First-principles data

RPBE on rescaled r²SCAN geometries predicts that a freestanding NW (wire axis ∥ [2$\bar{1}$$\bar{1}$0], D = 0.87 nm) of Ti [No. 194] (10-atom repeat unit) (remark: functionals differ widely on its moments) has a density of states at the Fermi level of 1.34 states/(eV atom). LDA on PBEsol geometries gives a random distribution of Re on the Al sublattice of ScAl$_{3}$ [No. 221] (16% of Al sites, equivalent to 12.0 per 100 total lattice sites) a density of states at the Fermi level of 0.46 states/(eV atom).